crystal	system	theory	remark	result
cubic Y$_{2}$O$_{3}$	silicon dopant on an yttrium site, in its lowest form at each charge	HSE06 hybrid DFT	not checked against measurements	ε(+/-) − E$_{v}$ 4.69 eV; linear pressure coefficient of ε(+1/-1) − E$_{VBM}$ 37 meV/GPa; d(E$_{C}$ − E$_{T}$)/dp, +1/-1 level -8 meV/GPa
barium–osmium neutral-atom pair in isolation	lowest electronic state found	scalar-relativistic r²SCAN	-	gap from the lowest to the next electron configuration found with the atoms 1.8 Å apart 0.50 eV; gap from the lowest to the next electron configuration found with the atoms 2 Å apart 0.56 eV; gap from the lowest to the next electron configuration found with the atoms 2.2 Å apart 0.63 eV